amorphous form of InGaZnO<sub>4</sub>, O atom (bonded to 1 In, 2 Ga and 1 Zn; 3.36 Å from the defect) at an O vacancy holding one H (charge +1; as H on metal; the missing O was bonded to 1 In, 1 Ga and 2 Zn; nearest metals Ga at 2.0 Å, Zn at 2.2 Å, Zn at 2.4 Å, In at 3.0 Å and Ga at 3.1 Å); HSE06 on r²SCAN geometries (remark: such values missed their lab check; a learned potential made the glass; the sign means little, as η is near 1); quadrupole coupling C_Q of ¹⁷O: 2.06 MHz
amorphous oxide with a metal composition of In:Ga:Zn = 2:1:2, O atom (bonded to 3 In and 1 Zn; 3.25 Å from the defect) at an O vacancy (charge +2; the missing O was bonded to 2 In and 2 Zn; nearest metals In at 2.4 Å, Zn at 2.7 Å, In at 2.8 Å, Zn at 3.2 Å and In at 3.6 Å); HSE06 on r²SCAN geometries (remark: such values missed their lab check; a learned potential made the glass; includes a lasting rearrangement of the glass; the sign means little, as η is near 1); quadrupole coupling C_Q of ¹⁷O: -3.68 MHz
amorphous In-Ga-Zn oxide (In:Ga:Zn = 5:1:6), O atom (bonded to 2 In and 3 Zn; 3.44 Å from the defect) at interstitial H (charge -1; as H on metal; nearest metals In at 1.9 Å, Zn at 1.9 Å, Zn at 3.0 Å, In at 3.1 Å and In at 3.3 Å); r²SCAN (remark: such values missed their lab check; a learned potential made the glass; usually not the lowest form at this charge); quadrupole coupling C_Q of ¹⁷O: 1.58 MHz; field-gradient asymmetry η: 0.75
amorphous form of Ga<sub>2</sub>O<sub>3</sub>, O atom (bonded to 3 Ga; 3.31 Å from the defect) at an O vacancy holding one H (charge +1; as H on metal; the missing O was bonded to 3 Ga; nearest metals Ga at 1.8 Å, Ga at 2.0 Å, Ga at 2.9 Å, Ga at 3.0 Å and Ga at 3.4 Å); HSE06 on r²SCAN geometries (remark: such values missed their lab check; a learned potential made the glass); quadrupole coupling C_Q of ¹⁷O: 6.09 MHz